Simulation summary

formula; symmetry; functional; states at the Fermi level [per eV per atom]
La2Ru3Si5; Ibam; r2SCAN; 0.26
Hf6IrSn2; P-62m; r2SCAN; 0.63